Calculated properties

Formula; Space group; Theory; Perceptual lightness L*; CIE a*; b* coordinate in CIELAB colour space; CIELAB chroma
Sc2ZrN2; R-3m; r2SCAN; 77; 0.00; 6; 6
La4CO2S; P2/m, #10; r2SCAN; 52; 11; 8; 13
Ca3Ni2Si3; Cmcm, #63; r2SCAN; 74; -3; 3; 4
Ti5GaAl2; I4/mmm, #139; r2SCAN; 77; 1; -2; 2
Ba2Pd3PtGa4; P-4m2; r2SCAN; 83; -2; 11; 12
Nb4W5; I4/mmm, #139; r2SCAN; 80; 2; 2; 3
ScRh2Sb; I4/mmm; r2SCAN; 78; 0.00; 5; 5
SmGa2; P6/mmm, #191; r2SCAN; 73; -7; 0.00; 7
Mg4Ag2In5; P2/m; r2SCAN; 93; 0.00; 1; 2
Y3PtIn3Si2; P-62m, #189; r2SCAN; 77; 0.00; -3; 3
Sr3Ag2Bi4; C2/m, #12; r²SCAN+rVV10; 71; -1; -6; 6
Y2CuAu; P2_1/m, #11; r2SCAN; 81; -1; 16; 16
TbNiIn; P-62m, #189; r2SCAN; 78; -3; 3; 5
ZrPd8; I4/mmm, #139; r2SCAN; 79; 0.00; 2; 2
Sc2Ni2Be; C2/c, #15; r2SCAN; 78; 0.00; 1; 1
HoCo2B2; I4/mmm, #139; r2SCAN; 75; 1; 8; 8